Formula & Space group & System & Theory & Result \\
\hline
NaInSe2 & I-42d & - & DFT-r2SCAN & lowest ω$_{opt}$(Γ) (< 0 if imaginary) 53.01 cm⁻¹; mean electronic dielectric constant ε$_∞$ 4.815; polarization-averaged long-wavelength refractive index 2.194 \\
MgZnS$_2$ & I$\bar{4}$2d, tetragonal & +3% uniaxial strain along [110], other dimensions held & MS1 & E$_{strain}$ 6.778 meV/atom; uniaxial stress (+ tensile, − compressive) 3.453 GPa \\